First-principles data

Crystal; Symmetry; System; Theory; Remark; Electron work function [eV]
HfWTi2O8; Cmmm; (010) surface, 10.0 Å film; HISS; -; 4.16
(010) monoclinic Y6AuSe5 surface; C2/m; 6.1 Å film; SOGGA; -; 2.96
Sr4Mg3Al; P4/mmm; (110) surface, 8.6 Å film; PBEsol; -; 2.90
(100) tetragonal LaOsGe3 surface; I4mm; 4.4 Å film; r2SCAN; -; 4.14
W4Mo2C3; Cm; (010) surface, 13.5 Å film; HSE06; -; 4.59
(10-10) hexagonal TiCrAs surface; P-62m; 11.4 Å film; PBEsol; -; 4.23
Ag2Cu3Al; -; (001) film, about 13 Å thick (on the ordered crystal's own axes), with Pt for the outermost Ag; HSE06; -; 4.85
(11-20) hexagonal KVSe2 surface; P6_3/mmc; 3.5 Å film; PBEsol+SOC; doubtful: the cells may differ in a second way, such as a distortion that only some of them made, so their differences needn't come from the stated change; 3.51